## complex of one oxygen vacancy and 2 hydrogen atoms near the a-HfO2/a-SiO2 interface, distance from interface 1 into the amorphous SiO2: 1.5 Å
TASK results
remark: one site in one model; shallow levels aren't counted; the passivant doesn't stay bonded at the defect; includes a wider rearrangement of the stack; its depth differs with its charge
equilibrium trap charge state with E_F at E_v of a-HfO2: 4 e
q at E_F = E_CBM of amorphous HfO2: 0.00 e